DFT results

compound & case & method & remark & stable charge across the gap of Si [e] \\
\hline
a Si dangling bond (backed by two N and one O) with Sb in place of the Si near the interface of Si4O5N2 on Si(001) & 4.1 Å into the amorphous Si4O5N2 from interface 1 & HISS & one site in one model; shallow levels aren't counted & 0.00 \\
O vacancy with added 2 H near the interface of SiO2 on Si(001) (model 2) & 5.2 Å into the amorphous SiO2 from interface 1 & r²SCAN & one site in one model; shallow levels aren't counted & 0.00 \\
oxygen vacancy near the HfSiO$_{4}$/Si(001) interface & 0.4 Å into the amorphous HfSiO4 from interface 1, the upper (001) face of Si against HfSiO4 & r²SCAN & one site in one model; shallow levels aren't counted & 0.00 \\